Calculated properties

With HSE12s, we obtain for In2Ga2N3As (space group Pm) a calculated band gap of 0.00 eV. With rVV10, we obtain for ZrAuF6 (zirconium gold fluoride) (space group No. 2) a calculated band gap of 0.00 eV. With rev-vdW-DF2, we obtain for Ti2Sn3S4Se6 (space group No. 156) (same cell size and shape as Hf2Sn3S4Se6) (remark: doubtful: the gap is so narrow that the bands may be crossed or inverted) a calculated band gap of 0.06 eV. Calculations on NaCaLuH6 (sodium calcium lutetium hydride) (space group No. 174) (external pressure of 10 GPa) with PBEsol+D3(BJ) yield a calculated band gap of 2.95 eV.